Computed values

crystal	symmetry	theory	calculated bandgap [eV]
Zr<sub>2</sub>WC<sub>2</sub>	No. 160	GGA-PBEsol	0.00